First-principles data

formula & symmetry & system & theory & remark & result \\
\hline
4H-SiC & P63mc & As on Si's site next to a vacancy of Si, 4H polytype, charge -3, on the Si site with 4 C at 1.88 to 1.89 Å and the Si site with 4 C at 1.89 to 1.90 Å & r2SCAN & such values missed their lab check & C 1s EB(defective) − EB(pristine) in the initial-state picture for an atom 1.2 Å from the defect centre -1.85 eV; C 1s EB(defective) − EB(pristine) in the initial-state picture for an atom 2.2 Å from the defect centre -0.63 eV; initial-state C 1s core-level binding-energy shift relative to the perfect crystal, averaged over 2 atoms 2.6 Å from the defect center -2.88 eV; initial-state Si 2p core-level binding-energy shift relative to the perfect crystal, averaged over 2 atoms 2.6 Å from the defect center -1.33 eV; initial-state Si 2p core-level binding-energy shift relative to the perfect crystal, averaged over 2 atoms 2.7 Å from the defect center -1.55 eV; initial-state C 1s core-level binding-energy shift relative to the perfect crystal, averaged over 2 atoms 3.1 Å from the defect center -0.25 eV \\
carbon & #227 & complex of a S substitutional and a native C interstitial, q = +2 & r2SCAN & such values missed their lab check; one k-point can split like atoms by about 0.3 eV & C 1s EB(defective) − EB(pristine) in the initial-state picture for an atom 2.6 Å from the defect centre 1.53 eV; initial-state C 1s ΔBE referenced to the defect-free host (1 atom, distance to defect center 2.9 Å, algebraic minimum over 2 nonequivalent sites at that distance) 1.45 eV; initial-state C 1s core-level binding energy shift relative to the pristine crystal for an atom 2.9 Å from the defect center (higher value of 2 inequivalent site types at that distance) 1.88 eV; C 1s EB(defective) − EB(pristine) in the initial-state picture for an atom 3.1 Å from the defect centre 1.81 eV \\